Simulation summary

Calculations on MgK₂SiTeSe₃ in Cm, no. 8 (at the lattice parameters of MgTl₂SiTeSe₃) with DFT-HSE06 yield a computed smallest direct gap of 3.159 eV, a hole mass (harmonic mean over directions) of 0.734 m_e and a median energy of the optical transitions of 6.431 eV.
With rigid-ion Morse (force field), we obtain for Ba₂TiSnO₆ in P4/mmm, no. 123 (ε = +1.5% along [001], all other strain components zero) an energy relative to the unstrained cell of 2.271 meV/atom and a uniaxial stress, positive in tension of 3.518 GPa.
Calculations on Ba₄PbSeI₂ in P2/m, no. 10 ((001) biaxial strain, ε = -4.5%) with LAK yield a volume of 43.9 Å³/atom.
With DFT-HSE06, we obtain for CdGaSbS in R3m, no. 160 a computed band gap of 0.88 eV.
With EAM (force field), we obtain for L10 NiPt in P4/mmm (+1.2% biaxial strain in the (100) plane) an energy relative to the unstrained cell of 2.931 meV/atom and a mean in-plane stress, positive in tension of 3.114 GPa.
Calculations on HfSn₃S₇Se in R3m, no. 160 ((0001) biaxial strain, ε = -0.8%) with M06-2X yield a computed band gap of 3.97 eV.
Calculations on CoNi₂Cu₂Al₅ in P4mm, no. 99 with optB88-vdW yield a magnetic moment of 0.04 μB/atom.
With DFT-r2SCAN, we obtain for TiPt₂CoGe₂ in P6̄m2, no. 187 (9 GPa) a density of states within about 0.2 eV of the Fermi level of 0.623 states/eV per atom, a spin polarisation near the Fermi level of -16.03 % and a largest spin moment on one atom of 1.510 μB.
With DFT-PBEsol, we obtain for Fe₆PtNi in P4/mmm, no. 123 (ordered P4/mmm structure with 67% unlike-atom pairs) a computed band gap of 0.00 eV.
With DFT-r2SCAN, we obtain for Cu₂ZnSnS₄ in Ama2, no. 40 a density of states within about 0.4 eV of the Fermi level of 0.275 states/eV per atom and an energy relative to the I-4 order of 92.08 meV/atom.
With PBEsol+SOC, we obtain for Hf₄BP₃ in Pm3̄m, no. 221 (3 GPa) a density of states within about 0.2 eV of the Fermi level of 0.364 states/eV per atom.
With DFT-r2SCAN, we obtain for Cd₂Zn₃Se₃Te₂ in R3m, no. 160 (1 GPa) a hole mass (harmonic mean over directions) of 0.287 m_e.
With DFT-PBEsol, we obtain for Hf₂CrNi in P4/mmm, no. 123 a longitudinal speed of sound in a polycrystal of 4.285 km/s, a transverse speed of sound in a polycrystal of 2.115 km/s and an elastic Debye temperature of 282.7 K.
Calculations on Mn₆C in P3̄1m, no. 162 with HSEsol yield a volume of 9.3 Å³/atom.
Calculations on ordered Sr₀.₂₅Ca₀.₇₅Ni in P3m1, no. 156 with HISS yield a magnetic moment of 0.14 μB/atom.
Calculations on Y₅ScIn₂O₂ in Amm2, no. 38 with MACE-MPA-0 (machine-learned potential) yield a lowest optical phonon at the zone centre (negative if imaginary) of 53.67 cm⁻¹.
Calculations on LaAg₂Cd₂ in I4/mmm, no. 139 with PET-MAD-S 1.6 (machine-learned potential) yield a lowest optical phonon at the zone centre (negative if imaginary) of 41.23 cm⁻¹.
With DFT-r2SCAN, we obtain for a sheet of Nb2MoS6 a mean distance to the nearest neighbour of 2.433 Å, a height between the outermost atoms of 3.083 Å, a lattice constant a of 5.721 Å and a mean distance from the Nb site to its 6 nearest neighbours of 2.467 Å.
With PET-OMat-S (machine-learned potential), we obtain for Ti₂Ir₅Mn in Amm2, no. 38 a bulk modulus of 210 GPa.
Calculations on YScCS in P6₃mc, no. 186 with DFT-HSE06 yield a formation energy of -1.47 eV/atom.
Calculations on GaAl₂Bi₃ in P3m1, no. 156 with rSCAN yield a volume of 32.3 Å³/atom.
Calculations on TiCoPtAl in F4̄3m, no. 216 with BLYP yield a volume of 14.7 Å³/atom.
Calculations on Ag₇AuGa₂Sb in Cm, no. 8 with DFT (LDA) yield a density of states within about 0.4 eV of the Fermi level of 0.317 states/eV per atom.
With DFT-r2SCAN, we obtain for SrMnZnP in P4/nmm, no. 129 a formation energy of -0.56 eV/atom.
With DFT-r2SCAN, we obtain for Sc₃In₃HfSe₈ in R3̄m, no. 166 a volume of 26.8 Å³/atom.
Calculations on Ti₃Co₁₃ in P6̄m2, no. 187 with EAM (force field) yield a shear modulus (Hill average) of 53.15 GPa, a Young's modulus (Hill average) of 143.6 GPa, an elastic constant C11 of 235.4 GPa, an elastic constant C12 of 140.6 GPa, an elastic constant C13 of 104.7 GPa and an elastic constant C33 of 276.2 GPa.
Calculations on SbOBr in P4/nmm, no. 129 ((001) biaxial strain, ε = +4.5%) with HSE12 yield a computed band gap of 2.27 eV.
With DFT-PBEsol, we obtain for ordered ScAs₀.₅Sb₀.₅ in R3̄m, no. 166 a volume of 22.1 Å³/atom.
With LAK, we obtain for HfAgGe₂ in P4/nmm, no. 129 a volume of 18.6 Å³/atom.
With PET-OMat-S (machine-learned potential), we obtain for Y₃Ni₄As₄ in Immm, no. 71 a formation energy of -0.94 eV/atom.
Calculations on Ag₂HgSnS₂Te₂ in C2, no. 5 with DFT-HSE06 yield a computed smallest direct gap of 0.586 eV.
With vdW-DF-cx, we obtain for Mo₄SiC₂P in P6̄m2, no. 187 a density of states within about 0.2 eV of the Fermi level of 0.648 states/eV per atom.